Calculated properties

Within DFT-r2SCAN, an In atom (bonded to 4 O; 3.70 Å from the defect) at an O vacancy holding two H (charge 0; as two H on metals; the missing O was bonded to 2 In and 2 Zn; nearest metals Zn at 1.9 Å, In at 2.2 Å, In at 2.5 Å, Zn at 2.7 Å and Zn at 3.6 Å) in amorphous indium zinc oxide with an atomic In:Zn ratio of 1:5 (remark: not checked against measurements; a learned potential made the glass; with the core hole its sign may differ) is found to have an initial-state In 1s core-level binding energy shift relative to the In average in the defect-free film of 0.56 eV and an In 1s binding energy shift without final-state effects, relative to the same atom in the absence of the defect of 0.05 eV.

Within DFT-r2SCAN, an In atom (with a share of the trapped electrons; neighbours O at 2.14, 2.17, 2.21 and 2.37 Å; nearest metal Ga at 2.63 Å; 2.1 Å from the defect) at an O vacancy holding one H (charge -1; as H on metal; the missing O was bonded to 2 In, 1 Ga and 1 Zn; nearest metals Ga at 1.6 Å, In at 2.1 Å, In at 2.2 Å, Zn at 2.9 Å and Zn at 3.0 Å) in amorphous oxide with a metal composition of In:Ga:Zn = 3:2:1 (remark: not checked against measurements; a learned potential made the glass; it may ionize in a larger cell; metals trap two of the electrons, and in HSE06 such forms are almost never as stable as charge +1; without the cell's charged background, about 0.2 eV higher per unit of positive charge; with the core hole its sign may differ) is found to have an initial-state In 1s core-level binding energy shift relative to the In average in the defect-free film of -0.13 eV and an In 1s binding energy shift without final-state effects, relative to the same atom in the absence of the defect of -0.29 eV.

An In atom (bonded to 6 O; to 5 O without the defect; 3.92 Å from the defect) at an O vacancy holding one H (charge +1; as H on metal; the missing O was bonded to 4 In; nearest metals In at 2.1 Å, In at 2.2 Å, In at 2.3 Å, In at 2.8 Å and In at 3.8 Å) in amorphous oxide with a metal composition of In:Ga:Zn = 4:1:1 was studied in DFT-r2SCAN (remark: not checked against measurements; a learned potential made the glass; without the cell's charged background, about 0.2 eV higher per unit of positive charge; with the core hole its sign may differ), where its initial-state In 1s core-level binding energy shift relative to the In average in the defect-free film equals 0.14 eV and its In 1s binding energy shift without final-state effects, relative to the same atom in the absence of the defect equals 0.04 eV.

Within DFT-r2SCAN, an In atom (bonded to 4 O; to 5 O without the defect; 2.15 Å from the defect) at an O vacancy with one H 3.0 Å away (charge +1; as H on metal; the missing O was bonded to 2 In and 2 Ga; the metals nearest to the vacant site are In at 2.2 Å, Ga at 2.4 Å, Ga at 2.4 Å, In at 2.8 Å and Ga at 3.4 Å) in amorphous indium gallium oxide with an atomic In:Ga ratio of 1:1 (remark: not checked against measurements; a learned potential made the glass; without the cell's charged background, about 0.2 eV higher per unit of positive charge; with the core hole its sign may differ) is found to have an initial-state In 1s core-level binding energy shift relative to the In average in the defect-free film of 0.54 eV and an In 1s binding energy shift without final-state effects, relative to the same atom in the absence of the defect of -0.10 eV.

Within DFT-r2SCAN, an In atom (bonded to 5 O and 1 H; to 6 O without the defect; 2.21 Å from the defect) at an O vacancy holding one H (charge +1; as H on metal; the missing O was bonded to 2 In and 2 Ga; nearest metals Ga at 1.8 Å, In at 2.2 Å, Ga at 2.3 Å, In at 2.4 Å and Ga at 3.4 Å) in amorphous indium gallium oxide with an atomic In:Ga ratio of 2:1 (remark: not checked against measurements; a learned potential made the glass; the structure isn't a minimum in HSE06; without the cell's charged background, about 0.2 eV higher per unit of positive charge; with the core hole its sign may differ) is found to have an initial-state In 1s core-level binding energy shift relative to the In average in the defect-free film of 0.81 eV and an In 1s binding energy shift without final-state effects, relative to the same atom in the absence of the defect of 0.36 eV.

An In atom (bonded to 5 O; 3.76 Å from the defect) at an O vacancy with one H 2.1 Å away (charge -1; as H on metal; the missing O was bonded to 2 Ga and 1 Zn; the metals nearest to the vacant site are Ga at 1.6 Å, Zn at 1.9 Å, Ga at 1.9 Å, Ga at 2.7 Å and Zn at 3.4 Å) in amorphous oxide with a metal composition of In:Ga:Zn = 2:1:1 was studied in DFT-r2SCAN (remark: not checked against measurements; a learned potential made the glass; it may ionize in a larger cell; metals trap two of the electrons, and in HSE06 such forms are almost never as stable as charge +1; without the cell's charged background, about 0.2 eV higher per unit of positive charge; with the core hole its sign may differ), where its initial-state In 1s core-level binding energy shift relative to the In average in the defect-free film equals 0.31 eV and its In 1s binding energy shift without final-state effects, relative to the same atom in the absence of the defect equals 0.03 eV.

An In atom (bonded to 6 O and 1 H; to 6 O without the defect; 2.09 Å from the defect) at an O vacancy with one H 4.1 Å away (charge -1; as H on metal; the missing O was bonded to 1 In and 3 Zn; the metals nearest to the vacant site are In at 1.4 Å, Zn at 1.8 Å, Zn at 2.1 Å, Zn at 2.7 Å and Zn at 3.3 Å) in amorphous indium zinc oxide with an atomic In:Zn ratio of 1:3 was studied in DFT-r2SCAN (remark: not checked against measurements; a learned potential made the glass; it may ionize in a larger cell; metals trap two of the electrons, and in HSE06 such forms are almost never as stable as charge +1; without the cell's charged background, about 0.2 eV higher per unit of positive charge; with the core hole its sign may differ), where its initial-state In 1s core-level binding energy shift relative to the In average in the defect-free film equals 0.16 eV and its In 1s binding energy shift without final-state effects, relative to the same atom in the absence of the defect equals 0.19 eV.

Within DFT-r2SCAN, an In atom (bonded to 5 O; to 6 O without the defect; 2.67 Å from the defect) at interstitial H (charge -1; as a hydroxyl; nearest metals Ga at 2.3 Å, Zn at 2.4 Å, In at 2.7 Å, Zn at 2.8 Å and In at 2.9 Å) in amorphous oxide with a metal composition of In:Ga:Zn = 5:1:3 (remark: not checked against measurements; a learned potential made the glass; it may ionize in a larger cell; metals trap two of the electrons, and in HSE06 such forms are almost never as stable as charge +1; includes a lasting rearrangement of the glass; without the cell's charged background, about 0.2 eV higher per unit of positive charge; with the core hole its sign may differ) is found to have an initial-state In 1s core-level binding energy shift relative to the In average in the defect-free film of 0.14 eV and an In 1s binding energy shift without final-state effects, relative to the same atom in the absence of the defect of 0.59 eV.

An In atom (bonded to 6 O; 2.97 Å from the defect) at an O vacancy (charge +2; the missing O was bonded to 4 In; nearest metals In at 2.0 Å, In at 2.5 Å, In at 2.9 Å, In at 3.0 Å and Zn at 3.2 Å) in amorphous indium zinc oxide with an atomic In:Zn ratio of 5:1 was studied in DFT-r2SCAN (remark: not checked against measurements; a learned potential made the glass; includes a lasting rearrangement of the glass; without the cell's charged background, about 0.2 eV higher per unit of positive charge; with the core hole its sign may differ), where its initial-state In 1s core-level binding energy shift relative to the In average in the defect-free film equals 0.29 eV and its In 1s binding energy shift without final-state effects, relative to the same atom in the absence of the defect equals -0.19 eV.

Within DFT-r2SCAN, an In atom (bonded to 6 O; to 5 O without the defect; 2.53 Å from the defect) at an O vacancy holding two H (charge +2; as one H on metal and a hydroxyl; the missing O was bonded to 3 In and 1 Zn; nearest metals In at 2.1 Å, In at 2.1 Å, In at 2.6 Å, Zn at 2.9 Å and In at 3.2 Å) in amorphous In-Zn oxide (In:Zn = 2:1) (remark: not checked against measurements; a learned potential made the glass; without the cell's charged background, about 0.2 eV higher per unit of positive charge; with the core hole its sign may differ) is found to have an initial-state In 1s core-level binding energy shift relative to the In average in the defect-free film of 0.17 eV and an In 1s binding energy shift without final-state effects, relative to the same atom in the absence of the defect of 0.43 eV.

An In atom (bonded to 6 O; 3.90 Å from the defect) at an O vacancy (charge 0; the missing O was bonded to 2 In and 1 Ga; nearest metals Ga at 1.5 Å, In at 1.6 Å, In at 2.3 Å, In at 3.2 Å and In at 3.5 Å) in amorphous oxide with a metal composition of In:Ga:Zn = 10:1:1 was studied in DFT-r2SCAN (remark: not checked against measurements; a learned potential made the glass; with the core hole its sign may differ), where its initial-state In 1s core-level binding energy shift relative to the In average in the defect-free film equals 0.30 eV and its In 1s binding energy shift without final-state effects, relative to the same atom in the absence of the defect equals 0.14 eV.

An In atom (bonded to 6 O; 3.64 Å from the defect) at an O vacancy holding one H (charge -1; as H on metal; the missing O was bonded to 1 In and 2 Ga; nearest metals Ga at 1.7 Å, Ga at 1.8 Å, In at 2.4 Å, Zn at 2.8 Å and Zn at 3.2 Å) in a-InGaZnO4 was studied in DFT-r2SCAN (remark: not checked against measurements; a learned potential made the glass; metals trap two of the electrons, and in HSE06 such forms are almost never as stable as charge +1; without the cell's charged background, about 0.2 eV higher per unit of positive charge; with the core hole its sign may differ), where its initial-state In 1s core-level binding energy shift relative to the In average in the defect-free film equals -0.39 eV and its In 1s binding energy shift without final-state effects, relative to the same atom in the absence of the defect equals 0.20 eV.